We ran r2SCAN+rVV10 on Rb3SmP2S8 (space group P2_1) and found that its formation energy is -1.3 eV per atom.

When Ta6PtAl (space group Pm-3) is calculated with DFT-r2SCAN, the formation energy is -0.3 eV per atom.

We ran DFT-r2SCAN on La4RhAu (space group P4/mcc) and found that its formation energy is -0.5 eV per atom.

When LiAgSnCl4 (space group Imma) is calculated with r2SCAN+rVV10, the formation energy is -1.3 eV per atom.

When Y2Pd3PtIn2 (space group P3m1) is calculated with DFT-r2SCAN, the formation energy is -0.9 eV per atom.

When InAl4Se7 (space group Pmn21) is calculated with r2SCAN+rVV10, the formation energy is -0.9 eV per atom.

When LaWN3 (space group P4/mbm) is calculated with DFT-r2SCAN, the formation energy is -1.2 eV per atom.

When Zr6NS (space group R32) is calculated with DFT-r2SCAN, the formation energy is -0.9 eV per atom.

When Sr2CoSbO6 (space group I4/mmm) is calculated with r2SCAN+U, the formation energy is -2.3 eV per atom.

We ran DFT-r2SCAN on Na2La(CO3)(PO4) (space group P21/m) and found that its formation energy is -2.5 eV per atom.

We ran DFT-r2SCAN on Ba2AuAl4Si3 (space group P-4m2) and found that its formation energy is -0.4 eV per atom.

When VPdB (space group Cmcm) is calculated with DFT-r2SCAN, the formation energy is -0.6 eV per atom.

We ran DFT-r2SCAN on La2NiIr3Sn4 (space group P-4m2) and found that its formation energy is -0.6 eV per atom.

When CaPbGa4O8 (space group Imm2) is calculated with DFT-r2SCAN, the formation energy is -2.1 eV per atom.

When Tl2HfSi3O9 (space group P6_3/m) is calculated with DFT-r2SCAN, the formation energy is -2.8 eV per atom.

When KTiCl4 (space group C2/c) is calculated with r2SCAN+U+rVV10, the formation energy is -2.0 eV per atom.

We ran r2SCAN+rVV10 on Ag3SbSe4 (space group Pmn2_1) and found that its formation energy is -0.1 eV per atom.

We ran r2SCAN+rVV10 on Ba4Pd (space group C2/c) and found that its formation energy is -0.3 eV per atom.

When InH4F (space group C2/c) is calculated with r2SCAN+rVV10, the formation energy is -0.6 eV per atom.

We ran DFT-r2SCAN on Y3Pt2Si4 (space group C2/m) and found that its formation energy is -1.1 eV per atom.

We ran DFT-r2SCAN on Sc3AlO (space group P6_3/mmc) and found that its formation energy is -1.5 eV per atom.

When Co3Ga4 (space group C2/m) is calculated with DFT-r2SCAN, the formation energy is -0.2 eV per atom.

When Ba2VSe5 (space group Cm) is calculated with r2SCAN+rVV10, the formation energy is -1.4 eV per atom.

When Rb2YScTe4 (space group P2/m) is calculated with r2SCAN+rVV10, the formation energy is -1.6 eV per atom.